First-principles data

[HISS] BaLaTe2 (space group P4/mmm), neutral barium on the lanthanum site, 32 atoms/cell: density of states within about 0.4 eV of the Fermi level = 0.354 states/eV per atom
[r²SCAN] Y2MnGa3 (space group P63/mmc): density of states within about 0.4 eV of the Fermi level = 0.547 states/eV per atom, spin polarisation near the Fermi level = 7.48 %, largest spin moment on one atom = 3.822 μB
[PBEsol] CaY3 (space group P-6m2), hafnium substituting for yttrium (next to 12 Y), sublattice concentration 1/27: density of states within about 0.4 eV of the Fermi level = 1.603 states/eV per atom
[r²SCAN] Nb6WZn (space group I4/mmm), neutral vacancy on the tungsten sublattice, 32 atoms/cell: density of states within about 0.4 eV of the Fermi level = 0.990 states/eV per atom